Computed values

Task: estimate the r2SCAN+rVV10 result for GeS2Se2Sn (space group Pm) (remark: doubtful).
Answer: directionally averaged hole effective mass (harmonic mean) 0.568 m0